[r²SCAN] LaNi4Sb12 in #204: shear modulus = 28 GPa, Young's modulus = 74 GPa
[PBE] KMoF6 in P42/mcm: calculated least direct gap = 0.22 eV
[r²SCAN] CsRbMgFeF6 in I-4m2: density = 4.70 g/cm³, energy above competing phases = 43 meV/atom, cohesive energy = 4.38 eV/atom
[r²SCAN] MnCo3 in #194: density = 8.34 g/cm³, cohesive energy = 4.27 eV/atom, states at Fermi level = 0.87 per eV per atom
[r²SCAN] LiCoPdF6 in #163: energy of formation = -2.14 eV/atom
[r²SCAN] U4ZrN5 in #87: size of the spin polarisation at Fermi level = 42 %
[a study of an altermagnet's splitting in HSE06 (with r2SCAN+U's k-mesh correction)] Mn2SnCl6 in Pnnm: mean altermagnetic splitting in HSE06 = 0.059 eV
[r²SCAN] Sc4CSb2 in #139: volume = 20.9 Å³/atom